DFT results

Compound  Space group  Case  Method  Remark  Result
CuGa3O6  Cm  (010) surface  r2SCAN+U  -  surface energy 1.68 J/m2
Na8GaAl4HSi6BO26F  P1  (11-1) surface  DFT-r2SCAN  may be polar  surface energy 1.32 J/m2
Sr3La(BO3)3  R-3  -  DFT-HSE06  -  formation energy -3.00 eV/atom
Be6PbGe5P12  P1  (110) surface  DFT-r2SCAN  may be polar  surface energy 1.12 J/m2
Mn3MoN4  P-43m  -  DFT-r2SCAN  -  volume 12.2 Å³/atom
Pt13Te23  P31m  (0001) surface, slab: large  BEEF-vdW, on RPBE's structures  relaxed again to a c axis 9% longer than its try's  adsorption energy of OH by BEEF-vdW 0.56 eV; adsorption energy of OOH by BEEF-vdW 3.55 eV; adsorption energy of OH less that of OOH by BEEF-vdW -2.99 eV
Zr8O2N3  C2/m  (20-1) surface  DFT-r2SCAN  -  surface energy 1.92 J/m2
Sr4Cd2As2Se3  P-3m1  (11-20) surface  r2SCAN+rVV10  -  surface energy 0.90 J/m2
HfAuAl  F-43m  -  DFT-r2SCAN  -  density 10.95 g/cm³; energy above competing phases 26 meV/atom; cohesive energy 5.06 eV/atom
Y4Hf5N10  C2/m  (10-2) surface  DFT-r2SCAN  -  work function 2.34 eV
ScB13C  Ima2  -  DFT-HSE06  -  computed least direct gap 1.40 eV
BaAg2O4  I4_1/a  -  DFT-r2SCAN  -  bulk modulus 97 GPa